PdPt6Zn (P4/mmm, no. 123); r2SCAN; interband ε2 (0.5 eV): 121; interband ε2 (0.75 eV): 81; interband ε2 (1 eV): 56; interband ε2 (1.25 eV): 39; interband ε2 (1.5 eV): 35; interband ε2 (2 eV): 21
LaScAgGa (F-43m, no. 216); r2SCAN; interband ε2 (0.5 eV): 29; interband ε2 (0.75 eV): 65; interband ε2 (1 eV): 32; interband ε2 (1.25 eV): 27; interband ε2 (1.5 eV): 22; interband ε2 (2 eV): 13
TaWMo2 (P4/mmm, no. 123); r2SCAN; interband ε2 (3 eV): 23; interband ε2 (5 eV): 21
La2Ni4P3 (I-4m2, no. 119); r2SCAN; interband ε2 (3 eV): 13; interband ε2 (5 eV): 8.6